DFT-LDA run on orthorhombic Ta2NbTiS8 [Pmm2] (remark: doubtful: it includes the strain energy of another functional's geometry) finished: ΔE_f = -1.2 eV/atom
PET-MAD-S 1.6+D3(BJ) (machine-learned potential) run on HfPtSi [F-43m] finished: min. optical phonon freq. at Γ (imag. as negative) = 188.1 1/cm, mean phonon thermal conductivity κ_ph at a temperature of 300 K = 32.35 W/m-K, average κ_L at room temperature (isotopically pure) = 33.67 W/m-K